According to hybrid DFT (HSE06), V_O near the a-HfO₂/a-In₃GaZn₂O₈ interface (site with 2 Hf and 1 Zn neighbors in amorphous HfO₂, 1.1 Å away from interface 1) (remark: one site in one model; one charge is only metastable; a lower structure may be missing; this method missed its lab check) has an E(+2/0) − E_V, with E_V of amorphous In₃GaZn₂O₈ of 3.01 eV, an energy from the +2/0 transition level up to the amorphous In₃GaZn₂O₈ CBM of -0.74 eV, an E(+2/0) − E_V, with E_V of amorphous HfO₂ of 3.43 eV and an energy from the +2/0 transition level up to the amorphous HfO₂ CBM of 2.12 eV. At the TASK level, Mg_In with added H near the a-Al₂O₃/a-In₃GaZn₂O₈ interface (2.4 Å from interface 1 on the amorphous In₃GaZn₂O₈ side) (remark: one site in one model; a metastable level in HSE06; the glass itself may hold the carrier; the same calculation in HSE06 missed its lab check) shows an E(+2/+1) − E_V, with E_V of amorphous In₃GaZn₂O₈ of 0.14 eV.